When the gas-phase dissociative ionization e⁻ + AlMe2(NHMe) → AlMe2 + NHMe⁺ (rearranged) + 2 e⁻ is calculated with ωB97M-V//ωB97X-D3(BJ) (remark: not checked against measurements), the thermodynamic threshold (T = 0 K) is 10.36 eV.
When P–O bond cleavage in PO(OH)<sub>2</sub>-OPO(OH)<sub>2</sub> (a cluster model of phosphosilicate glass) by OH⁻ in aqueous solution (reactants plus 3 explicit H2O, etchant conc. 1 M, dissociative mechanism) is calculated with LC-ωPBE-D3(BJ)/SMD//B3LYP-D4 (remark: this method missed its lab check), the G<sub>rel</sub> of the reactant complex (RC) at 25 °C, with the infinitely separated reactants set to zero is -117.6 kJ/mol, the free energy of the bond-cleaved intermediate (no replacement group bound) with respect to the isolated reactants at 25 °C is 8.3 kJ/mol and the free energy of the product complex with respect to the isolated reactants at 25 °C is -142.3 kJ/mol.
We ran rev-vdW-DF2 on Ga in place of one Cu atom 2.1 Å below the Cu(111) surface (remark: this method missed its lab check on pure metals) and found that its ΔE for host + GaH<sub>3</sub>(g) → host with Ga in place of one Cu + 3/2 H<sub>2</sub>(g) + Cu(s) is -1.79 eV and its segregation energy E<sub>seg</sub> with respect to the same type of site at a depth of 4.1 Å (negative if this site is favoured) is 0.06 eV.
When an ordered monolayer of the carboxylic acid C12H24O2 (R-COOH → RCOO* + H*, R = undecyl, H* on a surface anion) on bare m-HfO<sub>2</sub>(001) surface (3.79 molecules/nm², 1 per cell) is calculated with rev-vdW-DF2 (remark: this kind of calculation missed its lab check; includes a rearrangement of the surface), the adlayer thickness from the outermost atom of the uncoated surface to that of the adsorbates, disregarding hydrogen is 10.9 Å.